Computed values

Formula & Symmetry & Method & K$_{0}$ [GPa] \\
\hline
ScTiCu & Cmmm, no. 65 & DFT-PBEsol & 100 \\